Simulation summary

According to r2SCAN+D4, silver aluminum sulfide [Pna21, #33] (2 GPa) has a min. optical phonon freq. at Γ (imag. as negative) of 34.27 1/cm, a mean high-frequency relative permittivity of 5.311 and a static refractive index n(0) averaged over directions of 2.305. As measured, AgAlS2 (chalcopyrite, I-42d) at ambient pressure has a refractive index of 2.3.
At the LDA level, MgZn4Se5 [I-4m2] shows a conduction-band effective mass of 0.11 m₀.
At the HSE06 level, RhPd3Zn4 [P4/mmm, #123] shows a cell volume per atom of 13.9 Å^3/atom.
At the HSE06 level, Ru4GeSi3 [R3, #146] (4 GPa) shows a calculated minimum direct band gap of 0.815 eV.
At the DD-PBE0 level, beryllium telluride [F-43m, #216] (under biaxial strain of +0.5% in the (111) plane) shows a calculated energy gap of 2.72 eV. Measurements on unstrained BeTe (F-43m) find a band gap of 2.8 eV.
At the WC level, Sc2Te [I4/mmm, #139] shows a DOS near E_F (about ±0.2 eV) of 0.978 states/eV per atom.
According to HSE06, InPOS3 [P1, #1] has a formation energy of -0.84 eV atom⁻¹.
According to HSE06, Hf2MoPt [Fm-3m, #225] has a min. optical phonon freq. at Γ (imag. as negative) of 132.1 1/cm.
According to PBEsol, TmBi2O4Br [P4/mmm, #123] has a formation energy of -1.98 eV atom⁻¹.
According to LDA, Y6Pd2Li3Ag [I4mm, #107] (remark: doubtful: it includes the strain energy of another functional's geometry) has an excess enthalpy over a mechanical mixture of P4/mmm Y3PdAg2 and P4/mmm Y3PdLi2 of -14.16 meV atom⁻¹.
According to PBEsol, InGa4P5 [R3m, #160] has a B_0 of 80 GPa.
At the HSE06 level, Ca3AsBr3 [Pm-3m, #221] shows a calculated energy gap of 2.55 eV.